Simulation summary

Task: estimate the transition-state theory with Eckart tunneling on PBE0-D3(BJ)//ωB97X-D3(BJ) result for the metathesis reaction AlH(CH3)2 + SnCl4 → AlH(CH3)Cl + Sn(CH3)Cl3 in the gas phase (remark: not checked against measurements; overstated, as the saddle lies below the reactants).
Answer: log10 of the rate constant in cm³ molecule⁻¹ s⁻¹ (100 °C, high-pressure limit) -14.6, log10 of the rate constant in cm³ molecule⁻¹ s⁻¹ (200 °C, high-pressure limit) -14.7, log10 of the rate constant in cm³ molecule⁻¹ s⁻¹ (300 °C, high-pressure limit) -14.7 and log10 of the rate constant in cm³ molecule⁻¹ s⁻¹ (400 °C, high-pressure limit) -14.6

Task: estimate the transition-state theory with Eckart tunneling on PW6B95-D3(BJ)//ωB97X-D3(BJ) result for the gas-phase conversion of SiHClI2 to SiCl2I2 via protonolysis by HCl with release of H2 (remark: the same calculation in ωB97M-V missed its lab check on rates).
Answer: log10 of the rate constant in cm³ molecule⁻¹ s⁻¹ (100 °C, high-pressure limit) -36.5, log10 of the rate constant in cm³ molecule⁻¹ s⁻¹ (200 °C, high-pressure limit) -31.7, log10 of the rate constant in cm³ molecule⁻¹ s⁻¹ (300 °C, high-pressure limit) -28.5 and log10 of the rate constant in cm³ molecule⁻¹ s⁻¹ (400 °C, high-pressure limit) -26.2

Q: What does transition-state theory with Eckart tunneling on ωB97M-V//ωB97X-D3(BJ) give for the gas-phase ligand exchange TaBr5 + BCl3 → TaBr4Cl + BBrCl2 (remark: not checked against measurements)?
A: The log10 of the rate constant in cm³ molecule⁻¹ s⁻¹ (100 °C, high-pressure limit) is -16.4, the log10 of the rate constant in cm³ molecule⁻¹ s⁻¹ (200 °C, high-pressure limit) is -16.1, the log10 of the rate constant in cm³ molecule⁻¹ s⁻¹ (300 °C, high-pressure limit) is -15.9 and the log10 of the rate constant in cm³ molecule⁻¹ s⁻¹ (400 °C, high-pressure limit) is -15.7.

Task: estimate the transition-state theory with Eckart tunneling on PBE0-D3(BJ)//ωB97X-D3(BJ) (ωB97X-V for some structures) result for gas-phase silyl group transfer between WOF4 and SiHCl3 producing WO(SiCl3)F3 and HF (remark: not checked against measurements).
Answer: log10 of the rate constant in cm³ molecule⁻¹ s⁻¹ (100 °C, high-pressure limit) -41.1, log10 of the rate constant in cm³ molecule⁻¹ s⁻¹ (200 °C, high-pressure limit) -35.6, log10 of the rate constant in cm³ molecule⁻¹ s⁻¹ (300 °C, high-pressure limit) -31.9 and log10 of the rate constant in cm³ molecule⁻¹ s⁻¹ (400 °C, high-pressure limit) -29.3